Computed values

Ca$_{6}$Sc$_{2}$N$_{2}$BiSb$_{3}$ (No. 5)
functional: optB88-vdW
remark: doubtful: it includes the strain energy of another functional's geometry
Ca$_{3}$ScNSb$_{2}$–Ca$_{3}$ScNBi$_{2}$ mixing energy (Immm endmembers as reference): 0.880 meV atom⁻¹

Ca$_{6}$Sc$_{2}$N$_{2}$Bi$_{3}$Sb (No. 5)
functional: r2SCAN
Ca$_{3}$ScNSb$_{2}$–Ca$_{3}$ScNBi$_{2}$ mixing energy (Immm endmembers as reference): 0.705 meV atom⁻¹